First-principles data

When the CaBe2Ge2 (100) surface [P4/nmm, tetragonal] (8.1 Å thick layer) is calculated with PBE, the surface energy is 0.89 J/m^2.
We ran rigid-ion Morse (force field) on the (010) surface of SnGeO4 [Cmmm] (9.8 Å film) and found that its surface energy is 1.95 J/m^2.